Computed values

LaRh2ZnIn2 [Cccm]
functional: r2SCAN
remark: doubtful: the cell and its end members may not have kept one structure
formation energy referenced to the P6/mmm phases of LaRh2Zn3 and LaRh2In3: 12.22 meV/atom